When the reaction Si-C + H2 → Si-H + H-C of one molecule with one Si-C bond in hydrogenated amorphous silicon carbonitride (SiCN:H) with 21% H (modelled as Si46N32C26H28) (at one 1.96 Å bond picked as typical, with the attacked Si bonded to 3 N and 1 C, and the leaving C to 4 Si at angles of 111°, 122° and 127° to the bond, in the product) is calculated with r2SCAN+rVV10 (remark: the glass is a bond-switching model), the internuclear distance r between the attacked silicon and the leaving carbon is 3.14 Å, the internuclear distance r between the target silicon and the molecule's hydrogen atom that attacks it is 1.44 Å, the H–H separation between the attacking and transferring atoms of the molecule is 1.63 Å and the distance between the leaving-group carbon and the transferring hydrogen is 1.08 Å.

When the reaction Si-C + CH3OH → Si-OCH3 + H-C of one molecule with one Si-C bond in organosilicate glass (SiCOH) with CH2 as a quarter of its bridges (modelled as Si32C16O48H32) (at one 1.85 Å bond picked as typical, with the attacked Si bonded to 2 O and 2 C, and the leaving C to 2 H and 2 Si at angles of 109°, 109° and 110° to the bond, with the molecule beside it, before it reacts) is calculated with r2SCAN+rVV10 (remark: the glass is a bond-switching model), the internuclear distance r between the attacked silicon and the leaving carbon is 1.85 Å, the r(Si_attacked–O_molecule) is 2.99 Å, the distance between the attacking molecule's oxygen and the transferring hydrogen is 0.97 Å and the distance between the leaving-group carbon and the transferring hydrogen is 3.52 Å.

When the reaction Si-C + HCl → Si-Cl + H-C of one molecule with one Si-C bond in Si42C10O64 model of amorphous silicon oxycarbide containing 9 at.% carbon and no hydrogen (at one 1.89 Å bond picked as typical, with the attacked Si bonded to 3 O and 1 C, and the leaving C to 4 Si at angles of 107°, 114° and 117° to the bond, with the molecule beside it, before it reacts) is calculated with r2SCAN+rVV10 (remark: the glass is a bond-switching model), the internuclear distance r between the attacked silicon and the leaving carbon is 1.90 Å, the r(Si_attacked–Cl_molecule) is 3.00 Å, the distance between the attacking molecule's chlorine and the transferring hydrogen is 1.32 Å and the distance between the leaving-group carbon and the transferring hydrogen is 3.79 Å.

When the reaction Si-C + HCl → Si-Cl + H-C of one molecule with one Si-C bond in amorphous SiOCN network in which 11% of the atoms are hydrogen (simulation cell Si40O40N18C10H14) (at one 1.88 Å bond picked as typical, with the attacked Si bonded to 2 O, 1 N and 1 C, and the leaving C to 4 Si at angles of 105°, 111° and 122° to the bond, at the transition state) is calculated with r2SCAN+rVV10 (remark: the glass is a bond-switching model; the highest of 2 saddles; a higher saddle may lie on the way), the internuclear distance r between the attacked silicon and the leaving carbon is 2.04 Å, the r(Si_attacked–Cl_molecule) is 2.24 Å, the distance between the attacking molecule's chlorine and the transferring hydrogen is 2.35 Å and the distance between the leaving-group carbon and the transferring hydrogen is 1.11 Å.

We ran r2SCAN+rVV10 on the reaction Si-CH3 + H2S → Si-SH + CH4 of one molecule with one Si-CH3 bond in organosilicate glass (SiCOH) with one methyl group to three Si (modelled as Si30C10O55H30) (at one 1.84 Å bond picked for a low transition state, with the attacked Si bonded to 3 O and 1 C, and the leaving C to 3 H and 1 Si at angles of 111°, 111° and 111° to the bond, with the molecule beside it, before it reacts) (remark: the glass is a bond-switching model) and found that its internuclear distance r between the attacked silicon and the leaving carbon is 1.84 Å, its r(Si_attacked–S_molecule) is 4.13 Å, its distance between the attacking molecule's sulfur and the transferring hydrogen is 1.34 Å and its distance between the leaving-group carbon and the transferring hydrogen is 3.12 Å.